| Crystal | System | Method | Remark | Thermodynamic charge-state transition energy (0/-1) measured from the valence band top of amorphous In2O3 [eV] |
|---|---|---|---|---|
| Cu on In's site near the interface of amorphous HfO2 on amorphous In2O3 | 3.2 Å into the amorphous In2O3 from interface 1 | r²SCAN | one site in one model; one charge is only metastable; the glass itself may hold the carrier; includes a wider rearrangement of the stack | 1.25 |